Calculated properties

- SrMgPdGe2 (space group I-4m2): DFT (r2SCAN) interband ε2 (0.5 eV) 29, interband ε2 (0.75 eV) 31, interband ε2 (1 eV) 23, interband ε2 (1.25 eV) 15, interband ε2 (1.5 eV) 9.1, interband ε2 (2 eV) 13
- C14H11F6N2OP (space group P-1): r2SCAN + spin-orbit coupling valence spin splitting 0.00 meV, valence spin splitting coefficient α 0.00 eV Å, conduction spin splitting 0.00 meV, conduction spin splitting coefficient α 0.00 eV Å
- Sr3SeO6 (space group P21/c): DFT (r2SCAN) mean electron effective mass 0.82 m_e
- V2CuAl (space group P4/mmm): DFT (r2SCAN) mean interband ε2 from 800 to 2500 nm 21